Crystal & Symmetry & Functional & Energy of mixing from Ti3Co4Zn and Ti3Ni4Zn in the R-3m structure [meV/atom] \\
\hline
CoNi$_3$Ti$_3$Zn & Cm & MACE-MPA-0 (machine-learned potential) & -4.658 \\